Calculated properties

1. Fe13CoIr2 [P4/mmm, no. 123]: LDA (remark: doubtful: it includes the strain energy of another functional's geometry) formation energy 0.1 eV per atom
2. Hf2TiTe6 [R-3], sheet, 1 layer: rMS-RPBEl (remark: doubtful: it includes the strain energy of another functional's geometry) formation energy -0.8 eV per atom
3. Ti3CuAl2 [P2/m, no. 10]: r2SCAN formation energy -0.3 eV per atom
4. In2Al5GaSe4S4 [Cm, no. 8]: r2SCAN+D3(BJ) formation energy -0.8 eV per atom
5. Au6AgIn2 [P4_2/mnm, no. 136]: HSE06 (remark: doubtful: it includes the strain energy of another functional's geometry) formation energy -0.1 eV per atom
6. Ti4Nb2Mo [P-1, no. 2]: PET-OMAD-S (machine-learned potential) formation energy 0.0 eV per atom
7. Cu2RhI6 [R-3, no. 148]: r2SCAN+D3(BJ) formation energy -0.4 eV per atom
8. CrSb3Se4S4 [C2/m, no. 12]: LDA (remark: doubtful: it includes the strain energy of another functional's geometry) formation energy -0.3 eV per atom
9. Ta4IrRhNi16 [P-1]: PBEsol formation energy -0.3 eV per atom
10. Ba2Sn3PbTe6 [Cm, no. 8]: BLYP (remark: doubtful: it includes the strain energy of another functional's geometry) formation energy -0.9 eV per atom
11. Sn2Ge3SiC2 [Pm, no. 6]: r2SCAN formation energy 0.6 eV per atom
12. RuS [P4/nmm], sheet, 1 layer: r2SCAN+D3(BJ) formation energy -0.4 eV per atom
13. Hf2Se3Te [Pm, no. 6]: rVV10 formation energy -1.1 eV per atom
14. LaTiIr2Ga [I-4m2, no. 119]: PBEsol formation energy -0.8 eV per atom
15. Al3B5N5P3 [Cm, no. 8]: r2SCAN+D3(BJ) formation energy -0.7 eV per atom
16. beta-ZnP2: HSE06 formation energy -0.3 eV per atom; vs measured: ZnP2 (tetragonal, P41212): formation enthalpy = -101.7 kJ/mol, or -0.3513 eV/atom (298 K)
17. SrMg2InSn [I4mm]: PBEsol formation energy -0.4 eV per atom
18. Fr2Se3 [Cmc2_1, no. 36]: PBEsol formation energy -0.8 eV per atom
19. La6C2BiSb [Fm-3m, no. 225]: r2SCAN+SOC formation energy -0.7 eV per atom
20. Sc3AuO6 [P-1, no. 2]: LDA (remark: doubtful: it includes the strain energy of another functional's geometry) formation energy -3.1 eV per atom
21. TlAsP2Se6 [P21]: MS2 (remark: doubtful: it includes the strain energy of another functional's geometry) formation energy -0.1 eV per atom
22. Sr3Hf2O7 [Ccce, no. 68]: r2SCAN formation energy -3.5 eV per atom
23. TiVMo2N4 [P-6m2, no. 187]: PET-OMat-S (machine-learned potential) formation energy -0.9 eV per atom
24. Al5As2Sb3 [Cm]: PBEsol formation energy -0.2 eV per atom
25. CaNi2Ga [P6_3/mmc, no. 194]: r2SCAN formation energy -0.4 eV per atom
26. In4GaAl3Sb8 [Cm]: HSE06 (remark: doubtful: it includes the strain energy of another functional's geometry) formation energy -0.2 eV per atom
27. Ti4Ni3Ag5Al4 [P-43m, no. 215]: vdW-DF2 formation energy -0.2 eV per atom
28. RhCo2Ni [P3m1, no. 156]: HSE06 (remark: doubtful: it includes the strain energy of another functional's geometry) formation energy -0.1 eV per atom
29. Rb2RhCo2S4 [Fmmm, no. 69]: r2SCAN formation energy -0.9 eV per atom
30. Zr2Pt12CuAg [I4/mmm, no. 139]: PBEsol formation energy -0.6 eV per atom
31. K2N2F [C2/m]: r2SCAN formation energy -1.3 eV per atom
32. Hf2ZrS4Se2 [C2, no. 5]: LDA (remark: doubtful: it includes the strain energy of another functional's geometry) formation energy -1.6 eV per atom